- cubic SrTiO3 (Pm-3m) doped with Sb on 6.25% of the Ti sites (1.0×10²¹ cm⁻³), regularly spaced neutral dopants, constrained to the pristine r2SCAN cell, no SO coupling: r2SCAN (remark: not checked against measurements; forms that distort the whole host were lower) shift on doping of the lowest level into which the valence band edge splits -0.189 eV, spectral weight of the lowest level into which the valence band edge splits 17 %, shift on doping of the second-lowest level into which the valence band edge splits -0.051 eV, spectral weight of the second-lowest level into which the valence band edge splits 82 %
- MgZnO2 (Pmc21) with Sb on 12.5% of the Mg sites (2.6×10²¹ cm⁻³), ordered alloy, periodic array of neutral dopants, at the undoped r2SCAN lattice, site symmetry m, no spin-orbit coupling: TASK on r2SCAN geometries (remark: not checked against measurements; the host is distorted throughout the cell; another form is close in energy, and other methods may prefer it) shift on doping of the lowest level into which the valence band edge splits (minority spin) -0.231 eV, spectral weight of the lowest level into which the valence band edge splits (minority spin) 18 %, shift on doping of the second-lowest level into which the valence band edge splits (minority spin) 0.041 eV, spectral weight of the second-lowest level into which the valence band edge splits (minority spin) 61 %
- 3C-SiC (F-43m) with S on 6.25% of the Si sites (3.0×10²¹ cm⁻³), periodic array of neutral dopants, at the undoped r2SCAN lattice, site symmetry 3m, no spin-orbit coupling: HSE06 on r2SCAN geometries (remark: not checked against measurements; another form is close in energy, and other methods may prefer it) shift on doping of the lowest level into which the valence band edge splits -0.143 eV, spectral weight of the lowest level into which the valence band edge splits 62 %, shift on doping of the second-lowest level into which the valence band edge splits 0.053 eV, spectral weight of the second-lowest level into which the valence band edge splits 21 %, shift on doping of the third-lowest level into which the valence band edge splits 0.958 eV, spectral weight of the third-lowest level into which the valence band edge splits 8 %
- P-doped 2H-MoTe2 (P63/mmc) with 1% of Te sites substituted (2.6×10²⁰ cm⁻³), neutral dopants periodically arranged in the layered bulk, cell fixed to the undoped r2SCAN+rVV10 one, spin-orbit interaction omitted: r2SCAN on r2SCAN+rVV10 geometries (remark: not checked against measurements; the valence band edge is ill-defined) shift on doping of the lowest level into which the valence band edge splits (minority spin) -0.085 eV, spectral weight of the lowest level into which the valence band edge splits (minority spin) 65 %, shift on doping of the second-lowest level into which the valence band edge splits (minority spin) 0.263 eV, spectral weight of the second-lowest level into which the valence band edge splits (minority spin) 32 %
- AlP (space group F-43m) doped with 3.8×10²⁰ cm⁻³ Si occupying 1.56% of the P sublattice, neutral impurities periodically arranged on sites of -43m symmetry, undoped crystal's r2SCAN cell dimensions, no spin-orbit interaction: LAK on r2SCAN geometries (remark: not checked against measurements; another form is close in energy, and other methods may prefer it; its carriers are neither clearly free nor bound; the valence band edge is ill-defined) shift on doping of the lowest level into which the valence band edge splits (majority spin) -0.143 eV, spectral weight of the lowest level into which the valence band edge splits (majority spin) 44 %, shift on doping of the second-lowest level into which the valence band edge splits (majority spin) 0.182 eV, spectral weight of the second-lowest level into which the valence band edge splits (majority spin) 54 %
- V-doped 2H-MoTe2 (P63/mmc, 12.5% of Mo sites substituted, 1.6×10²¹ cm⁻³), neutral dopants periodically arranged in the layered bulk, cell fixed to the undoped r2SCAN+rVV10 one, spin-orbit interaction omitted: r2SCAN on r2SCAN+rVV10 geometries (remark: not checked against measurements) shift on doping of the lowest level into which the valence band edge splits (minority spin) -0.472 eV, spectral weight of the lowest level into which the valence band edge splits (minority spin) 18 %, shift on doping of the second-lowest level into which the valence band edge splits (minority spin) 0.258 eV, spectral weight of the second-lowest level into which the valence band edge splits (minority spin) 79 %
- ZnSe (F-43m) with Na on 1.56% of the Zn sites (3.4×10²⁰ cm⁻³), periodic array of neutral dopants, at the undoped r2SCAN lattice, no spin-orbit coupling: TASK on r2SCAN geometries (remark: not checked against measurements) shift on doping of the lowest level into which the valence band edge splits -0.277 eV, spectral weight of the lowest level into which the valence band edge splits 8 %, shift on doping of the second-lowest level into which the valence band edge splits 0.051 eV, spectral weight of the second-lowest level into which the valence band edge splits 90 %
- AlAs (space group F-43m) doped with 3.4×10²⁰ cm⁻³ Si occupying 1.56% of the As sublattice, regularly spaced neutral dopants, constrained to the pristine r2SCAN cell, no SO coupling: r2SCAN (remark: not checked against measurements; its carriers are neither clearly free nor bound; the valence band edge is ill-defined) shift on doping of the lowest level into which the valence band edge splits -0.202 eV, spectral weight of the lowest level into which the valence band edge splits 25 %, shift on doping of the second-lowest level into which the valence band edge splits 0.123 eV, spectral weight of the second-lowest level into which the valence band edge splits 75 %
- cubic diamond (Fd-3m) with 1.56% substitution of C by Te (dopant density 2.8×10²¹ cm⁻³), neutral impurities periodically arranged on sites of 3m symmetry, undoped crystal's r2SCAN cell dimensions, no spin-orbit interaction: r2SCAN (remark: not checked against measurements; another form is close in energy, and other methods may prefer it) shift on doping of the lowest level into which the valence band edge splits 0.071 eV, spectral weight of the lowest level into which the valence band edge splits 60 %, shift on doping of the second-lowest level into which the valence band edge splits 0.122 eV, spectral weight of the second-lowest level into which the valence band edge splits 30 %
- W-doped MgZnO2 (Pmc2₁), 12.5% W_Mg, 2.6×10²¹ cm⁻³, ordered alloy, periodic dopants in charge state q = 0, undoped lattice parameters from r2SCAN, w/o SOC: LAK on r2SCAN geometries (remark: not checked against measurements; the host is distorted throughout the cell) shift on doping of the lowest level into which the valence band edge splits (minority spin) -0.485 eV, spectral weight of the lowest level into which the valence band edge splits (minority spin) 10 %, shift on doping of the second-lowest level into which the valence band edge splits (minority spin) -0.349 eV, spectral weight of the second-lowest level into which the valence band edge splits (minority spin) 15 %, shift on doping of the third-lowest level into which the valence band edge splits (minority spin) 0.043 eV, spectral weight of the third-lowest level into which the valence band edge splits (minority spin) 44 %
- Zn2SnO4 (P4122) with 12.5% of the Sn sites occupied by Ta (1.5×10²¹ cm⁻³), regularly spaced neutral dopants, constrained to the pristine r2SCAN cell, no SO coupling: r2SCAN (remark: not checked against measurements) shift on doping of the lowest level into which the valence band edge splits -0.200 eV, spectral weight of the lowest level into which the valence band edge splits 11 %, shift on doping of the second-lowest level into which the valence band edge splits -0.072 eV, spectral weight of the second-lowest level into which the valence band edge splits 57 %, shift on doping of the third-lowest level into which the valence band edge splits 0.021 eV, spectral weight of the third-lowest level into which the valence band edge splits 24 %
- anatase TiO2 (I41/amd) with Si at 6.25% of the Ti positions and a dopant density of 1.8 × 10²¹ /cm³, regularly spaced neutral dopants, constrained to the pristine r2SCAN cell, no SO coupling: LAK on r2SCAN geometries (remark: not checked against measurements) shift on doping of the lowest level into which the valence band edge splits -0.037 eV, spectral weight of the lowest level into which the valence band edge splits 54 %, shift on doping of the second-lowest level into which the valence band edge splits 0.216 eV, spectral weight of the second-lowest level into which the valence band edge splits 41 %
- crystalline Si3Ge (P-4m2) with 3.8×10²⁰ cm⁻³ of Tl impurities at 1.04% Si-site occupancy, ordered alloy, periodic neutral dopants, site beside 2 Si and 2 Ge, undoped r2SCAN lattice, site symmetry mm2, no SOC: TASK on r2SCAN geometries (remark: not checked against measurements; another form is close in energy, and other methods may prefer it) shift on doping of the lowest level into which the valence band edge splits -0.480 eV, spectral weight of the lowest level into which the valence band edge splits 7 %, shift on doping of the second-lowest level into which the valence band edge splits -0.370 eV, spectral weight of the second-lowest level into which the valence band edge splits 13 %, shift on doping of the third-lowest level into which the valence band edge splits 0.130 eV, spectral weight of the third-lowest level into which the valence band edge splits 42 %
- 4H-SiC (P63mc) with Pb on 1.56% of the C sites (7.6×10²⁰ cm⁻³), periodic array of neutral dopants, site beside 4 Si (hexagonal), at the undoped r2SCAN lattice, site symmetry 3m, no spin-orbit coupling: HSE06 on r2SCAN geometries (remark: not checked against measurements; another form is close in energy, and other methods may prefer it) shift on doping of the lowest level into which the valence band edge splits -0.140 eV, spectral weight of the lowest level into which the valence band edge splits 83 %, shift on doping of the second-lowest level into which the valence band edge splits 1.193 eV, spectral weight of the second-lowest level into which the valence band edge splits 13 %
- In2O3 (Ia-3) with Br on 2.08% of the O sites (9.5×10²⁰ cm⁻³), periodic array of neutral dopants, at the undoped r2SCAN lattice, no spin-orbit coupling: HSE06 on r2SCAN geometries (remark: not checked against measurements) shift on doping of the lowest level into which the valence band edge splits -0.106 eV, spectral weight of the lowest level into which the valence band edge splits 10 %, shift on doping of the second-lowest level into which the valence band edge splits -0.024 eV, spectral weight of the second-lowest level into which the valence band edge splits 74 %, shift on doping of the third-lowest level into which the valence band edge splits 0.098 eV, spectral weight of the third-lowest level into which the valence band edge splits 8 %
- As-substituted GaN (P63mc, N-site dopant fraction 1.39%, dopant density 6.1×10²⁰ cm⁻³), regularly spaced neutral dopants, constrained to the pristine r2SCAN cell, no SO coupling: r2SCAN (remark: not checked against measurements) shift on doping of the lowest level into which the valence band edge splits -0.117 eV, spectral weight of the lowest level into which the valence band edge splits 53 %, shift on doping of the second-lowest level into which the valence band edge splits 0.277 eV, spectral weight of the second-lowest level into which the valence band edge splits 41 %